Q: What does PBEsol+D3(BJ) give for Cd3ZnSeTe3 (space group Pmm2)?
A: The calculated largest energy gap near the Fermi level is 0.515 eV and the calculated energy of the lowest unoccupied state relative to the highest occupied state is 0.515 eV.

Q: What does DFT-HSE06 give for Pb_Sr (10-fold site) in tristrontium silicate (space group I4/mcm) (1/12 substitution)?
A: The calculated largest energy gap near the Fermi level is 4.844 eV and the calculated energy of the lowest unoccupied state relative to the highest occupied state is 4.844 eV.

Q: What does DFT-HSE06 give for Ba_La in pyrochlore lanthanum stannate (1/8 substitution)?
A: The calculated largest energy gap near the Fermi level is 4.101 eV, the calculated energy of the lowest unoccupied state relative to the highest occupied state is 0.000 eV and the highest spin moment of any atom is 0.072 μ_B.
Experimentally, undoped La2Sn2O7 (cubic, Fd-3m) has an optical gap of 3.93 eV (hydrothermal powder, 13 nm crystallites, from absorption edge, UV-vis diffuse reflectance).

Task: estimate the DFT-r2SCAN result for BeAg2I4 (space group I-42m).
Answer: calculated largest energy gap near the Fermi level 2.976 eV and calculated energy of the lowest unoccupied state relative to the highest occupied state 2.976 eV